Simulation summary

the (100) Zr5NO2 surface in #15 (10.1 Å thick layer) was studied in hybrid DFT (HSE06) (remark: doubtful: it includes the strain energy of another functional's geometry), where its surface energy equals 2.32 J/m². Within DFT (r2SCAN), V5Se4 in #87 is found to have a volume of 15.9 Å³ per atom. Within DFT (PBEsol), a (110) film of FePd2Zn (thickness ≈ 8 Å) is found to have a lattice constant a of 3.914 Å, a lattice constant b of 7.037 Å, a mean distance to the nearest neighbour of 2.560 Å and a height between the outermost atoms of 6.152 Å. Br substituting for O in Mg2GeO4 in Fd-3m (1 in 32) was studied in hybrid DFT (HSE06), where its calculated widest gap near the Fermi level equals 2.661 eV, its calculated gap between filled and empty levels equals 1.353 eV, its net spin moment of the cell equals 1 μB and its largest spin moment on one atom equals 0.144 μB. Measurements on Mg2GeO4 (spinel, Fd-3m) find an optical gap of 5.1 eV (film, spectroscopic ellipsometry). Within DFT (PBEsol), Cl(C) in Al4CO4 in #36 (on 1 of 4 sublattice sites) is found to have a substitution energy of 2.70 eV. Ir2Zn2Ga in P4/mbm was studied in optPBE-vdW, where its density of states within about 0.4 eV of the Fermi level equals 0.288 states/eV per atom. Si(Sb) in Na2BiSbTe4 in #10 (on 1 of 4 sublattice sites) was studied in DFT (PBEsol) (remark: doubtful), where its net spin moment of the cell equals 0.485 μB and its largest spin moment on one atom equals 0.092 μB. Neutral Mg(i) in MgLa5Sc2 in #107 (vs. pure elements, 32 atoms/cell) was studied in hybrid DFT (HSE06) (remark: doubtful: it includes the strain energy of another functional's geometry), where its formation energy equals 1.68 eV. The (110) surface of FeCoNi3 in I4mm (5.2 Å film) was studied in hybrid DFT (HSE06) (remark: doubtful: the cells may be in different spin or electronic states, so their differences needn't come from the stated change), where its density of states within about 0.2 eV of the Fermi level equals 0.235 states/eV per atom, its spin polarisation near the Fermi level equals -10.35 % and its largest spin moment on one atom equals 3.431 μB. Within DFT (r2SCAN), Pd(Pt) (site 1 of 2) in Ti6Pt7Al16 in #225 (on 1 of 7 sublattice sites) is found to have a lattice constant a of 12.15 Å, a mean distance from the doped site to its 8 nearest neighbours of 2.526 Å and a change in volume per atom of -0.115 %. Within DFT (PBEsol), the (11-20) Ge5Si4C surface in #160 (7.6 Å thick layer) is found to have an ionization potential of 4.69 eV. the (10-10) LaPdSn surface in #189 (13.1 Å thick layer) was studied in HISS, where its calculated band gap equals 0.00 eV. Within DFT (PBEsol), Co(Si) (next to 4 Hf and 4 Si) in HfSi2 in #15 (on 1 of 20 sublattice sites) is found to have a density of states within about 0.4 eV of the Fermi level of 0.323 states/eV per atom. Within DFT (r2SCAN), As(Sb) (9-fold site) in Pd2Sb in #9 (on 1 of 12 sublattice sites) is found to have a density of states within about 0.4 eV of the Fermi level of 0.291 states/eV per atom. In3GaAl2P6 in #8 was studied in DFT (PBEsol) (remark: doubtful), where its mean electron effective mass equals 0.13 electron masses. Within vdW-DF3-opt1, B2 TiRu is found to have a density of states within about 0.4 eV of the Fermi level of 0.313 states/eV per atom. Mg2Cd3Se5 in #8 was studied in hybrid DFT (HSE06), where its calculated widest gap near the Fermi level equals 2.203 eV and its calculated gap between filled and empty levels equals 2.203 eV. Within DFT (r2SCAN), ScZr2Rh4Zn in #166 is found to have a volume of 16.3 Å³ per atom. Within DFT (PBEsol), As substituting for Se (site 1 of 3) in Cs2GeSe3 in C2/m (1 in 18) is found to have a net spin moment of the cell of 1 μB and a largest spin moment on one atom of 0.363 μB. Within SevenNet-l3i5+D3(BJ) (machine-learned potential), the (111) vacancy-ordered double perovskite Rb2ZrCl6 surface (5.8 Å thick layer) is found to have a surface energy of 0.14 J/m². Within DFT (PBEsol), a (0001) film of Au3Sb2 (ca. 8 Å thick, outermost gold exchanged for platinum) is found to have a work function of 4.75 eV. Within DFT (r2SCAN), Sb(Mg) (site 2 of 2) in Mg2ZnSn5O8 in #25 (on 1 of 4 sublattice sites) (remark: doubtful: it includes the strain energy of another functional's geometry) is found to have a substitution energy of 3.86 eV. Within DFT (PBEsol), neutral Va(Co) (7-fold site) in Nb4Co5Sb5 in #82 (vs. pure elements, 28 atoms/cell) is found to have a formation energy of 2.23 eV. Within r2SCAN+rVV10, Ni(Pt) (site 1 of 4) in Pt9Zn2Sn in #123 (on 1 of 18 sublattice sites) is found to have a density of states within about 0.4 eV of the Fermi level of 0.685 states/eV per atom.